AlVSe2S2 (P2/m, #10), 2/2 SL; PBE+D3(BJ); mean Se–neighbor distance (3 nearest neighbors): 2.533 angstrom; mean S–neighbor distance (3 nearest neighbors): 2.336 angstrom